Calculated properties

Compound & Symmetry & Case & Theory & Result & observed \\
\hline
magnesium zirconium nitride Mg2ZrN2 & P-3m1 & (0001) surface plane & r²SCAN+rVV10 & work function 4.52 eV & - \\
HfSnO4 & Pmma & - & r2SCAN & bulk modulus 216 GPa & - \\
vanadium rhenium oxide VReO6 & R3 & - & r²SCAN+U & density 5.68 g/cm³; energy above competing phases 25 meV/atom & - \\
Li2Mo2O7 & Cmc21 & - & r²SCAN+rVV10 & shear modulus 36 GPa; Young's modulus 88 GPa & - \\
Pt7IrO15F & R3 & - & B3LYP & density 12.28 g/cm³; energy above competing phases 139 meV/atom & - \\
barium thorium tin oxide Ba16ThSn15O48 & Fm-3m & - & B3LYP & density 6.99 g/cm³; energy above competing phases 8 meV/atom & - \\
titanium tantalum sulfide TiTa3S2 & P4/nmm & - & vdW-DF3-opt2 & net moment 0.00 μB per atom & - \\
F2 Li1 Nb1 O2(100) slab & P2_1/c & - & HSE06, as a correction to r²SCAN+rVV10 & ionisation energy by HSE06 9.23 eV & - \\
Sb1 Se4 Tl3 & I-43m & - & HSE06 with spin-orbit coupling & calculated band gap 0.94 eV & - \\
zirconium niobium silicide ZrNbSi & Pnma & - & r2SCAN & energy of formation -0.81 eV per atom & - \\
Na2Ga2SiSe6 & I4/mcm & - & r²SCAN+rVV10, with faces that a learned potential relaxed and DFT didn't & formation energy of a 5 nm particle, from slabs that a learned potential relaxed and DFT didn't -0.806 eV per atom & - \\
As4 Cd2 In5 Li1 Te4 & P-42_1m & - & r2SCAN & density 5.39 g/cm³; energy above competing phases 23 meV/atom; cohesive energy 2.78 eV/atom & - \\
Al2 Au1 Hf3 Pd1 Pt1 Sb1 & P3m1 & - & r²SCANh & calculated least direct gap 0.84 eV; calculated band gap with spin-orbit coupling 0.73 eV; density 10.96 g/cm³; energy above competing phases 50 meV/atom & - \\
Lu-Pd compound Lu3Pd2 & I4/mmm & (001) surface plane & r²SCAN+rVV10 & surface energy 1.21 J/m² & - \\
cadmium zinc tin nitride CdZnSn2N4 & Pmn2_1 & - & r2SCAN & energy of formation 0.03 eV per atom & - \\
Ir1 Li2 O12 Pt6 Ru3 & P312 & - & r2SCAN & volume 11.1 Å³ per atom & - \\
Bi4Nb10WTcO36 & P-1 & - & r²SCANh & energy of formation -2.48 eV per atom & - \\
GeTa4Te4 & Pbam & - & r²SCAN+rVV10 & density 9.09 g/cm³; energy above competing phases 13 meV/atom; cohesive energy 5.69 eV/atom; states at Fermi level 0.10 per eV per atom & - \\
Ag1 O10 S3 & C2/c & - & r2SCAN & energy of formation -1.08 eV per atom & - \\
orthorhombic BaSi2 & Pnma & - & HSE06 with spin-orbit coupling & calculated band gap 1.28 eV & band gap = 1.3 eV \\
Y-Zr-Cu compound YZrCu2 & Amm2 & (001) surface plane & PBEsol & surface energy 1.30 J/m² & - \\
Y-Zr-Pb-Sn compound Y3Zr2PbSn2 & Cmcm & (001) surface plane & r2SCAN & surface energy 1.21 J/m² & - \\
sodium copper vanadium selenide Na2CuVSe4 & C2 & (10-1) surface plane & r²SCAN+rVV10 & surface energy 0.28 J/m² & - \\
ditantalum silicide (Ta2Si) & P4/nmm & NM calculation & r2SCAN & energy of formation -0.25 eV per atom & Ta2Si (I4/mcm): formation enthalpy = -0.4339 eV/atom (298 K) \\